Simulation summary

Q: What does transition-state theory on rev-vdW-DF2//r2SCAN+rVV10 give for the reaction [S]* + Hf(NMe2)4 → NMe2* + [S]Hf(NMe2)3* (Hf(NMe2)4 = tetrakis(dimethylamido)hafnium) at a full inhibitor layer of butanethiol (bound by BuSH → C4H9* + S* + ½ H2; 2.7 per nm²) on bare W(110) surface (1.48 nm² cell, gas at 10 Pa) (remark: not checked against measurements; from a constrained structure, not a true saddle; the product can fall back, so it assumes a further step that takes 1 s; the separated products may be too high; with estimated vibrations)?
A: The log10(r_net / s⁻¹) per site at 150 °C, competing reactions neglected is -20.8, the log10(r_net / s⁻¹) per site at 250 °C, competing reactions neglected is -20.6 and the log10(r_net / s⁻¹) per site at 350 °C, competing reactions neglected is -20.5.

Task: estimate the DD-PBE0 on HSE06 geometries result for vanadium replacing silicon in alpha-quartz silica (#154) (charge 0, spin 1/2, about C2 symmetry, nucleus: V with 4 O at 1.76 to 1.77 Å, part of the defect and with the most spin) (remark: transition-metal guests' couplings missed their lab check; the orbital term is left out, and may be large).
Answer: b(⁵¹V) (A∥ = a + 2b) -100 MHz